First-principles data

Formula & Symmetry & System & Functional & Remark & ΔE_rxn per atom removed (overall reaction) [eV] \\
\hline
bulk InF3 & R-3c & etch reaction InF3(s) + 3 CH3SH(g) → In(SCH3)3(g) + 3 HF(g) & ωB97M-V//r2SCAN+rVV10 & only r2SCAN+rVV10 has a lab check's verdict & 2.49 \\